First-principles data

With rev-vdW-DF2, we obtain for CH3CH(CH2)NC(CH3)NC(CH2)CH2/Cu(111) a smallest bond length between C of the adsorbate and Cu of the surface of 2.04 angstrom, a smallest bond length between N of the adsorbate and Cu of the surface of 1.95 angstrom, a d_max(C-C) within the adsorbate of 1.53 angstrom and a maximum C-N bond length within the adsorbate of 1.47 angstrom.